Simulation summary

LiMn2GaGe2 [No. 99]
functional: r²SCAN
density: 5.65 g/cm³
energy above competing phases: 88 meV/atom
cohesive energy: 3.28 eV/atom
states at Fermi level: 0.35 per eV per atom

tetragonal diplatinum silicide
functional: r²SCAN
density: 14.99 g/cm³
cohesive energy: 6.11 eV/atom
states at Fermi level: 0.235 per eV per atom
experimental value: density = 15.196 g/cm³ (α, ZrH2 type, at 34 at.% Si, X-ray density)

KAlBi [No. 11]
functional: r²SCAN
density: 4.34 g/cm³
energy above competing phases: 37 meV/atom
cohesive energy: 2.57 eV/atom

CdI2-type iridium ditelluride, nonmagnetic calculation
functional: r²SCAN+rVV10
density: 10.17 g/cm³
cohesive energy: 4.51 eV/atom
states at Fermi level: 0.566 per eV per atom
experimental value: IrTe2 (P-3m1): density = 10.3 g/cm³ (X-ray density)

Ni2O3 (nickelic oxide) [No. 12]
functional: r²SCAN+U
density: 5.43 g/cm³
experimental value: Ni2O3 (phase not stated): density = 4.83 g/cm³

W3Ni [No. 223]
functional: r²SCAN
density: 17.36 g/cm³
energy above competing phases: 196 meV/atom
cohesive energy: 6.97 eV/atom
states at Fermi level: 0.99 per eV per atom

Mg2SbSe3Br [No. 164]
functional: r²SCAN+rVV10
density: 3.90 g/cm³
energy above competing phases: 181 meV/atom
cohesive energy: 3.21 eV/atom

MgGa2O2 [No. 8]
functional: r²SCAN
density: 5.22 g/cm³
energy above competing phases: 68 meV/atom
cohesive energy: 4.46 eV/atom
states at Fermi level: 0.09 per eV per atom

PbBiO2Br (lead bismuth oxybromide) [No. 107]
functional: r²SCAN+rVV10
density: 8.69 g/cm³
cohesive energy: 3.94 eV/atom

Sc4Si3 [No. 62]
functional: r²SCAN
density: 3.28 g/cm³
energy above competing phases: 88 meV/atom
cohesive energy: 5.05 eV/atom
states at Fermi level: 0.54 per eV per atom

Ru2WO7 [No. 14]
functional: r²SCAN+rVV10
density: 7.63 g/cm³
energy above competing phases: 59 meV/atom
cohesive energy: 5.79 eV/atom

Hg2Zn3O5 [No. 7]
functional: r²SCAN+rVV10
density: 8.44 g/cm³
cohesive energy: 3.24 eV/atom

Cs2NiO3 [No. 63]
functional: r²SCAN
density: 5.37 g/cm³
energy above competing phases: 107 meV/atom
cohesive energy: 3.59 eV/atom

La2AlSe5 [No. 26]
functional: r²SCAN+rVV10
density: 5.59 g/cm³
energy above competing phases: 67 meV/atom
cohesive energy: 4.98 eV/atom
states at Fermi level: 0.07 per eV per atom

CrIr2O7 [No. 4]
functional: r²SCAN+rVV10
density: 7.06 g/cm³
energy above competing phases: 126 meV/atom
cohesive energy: 5.05 eV/atom
states at Fermi level: 0.29 per eV per atom

ScRu3Au [P21/c]
functional: r²SCAN
density: 11.55 g/cm³
energy above competing phases: 60 meV/atom
cohesive energy: 5.60 eV/atom
states at Fermi level: 0.65 per eV per atom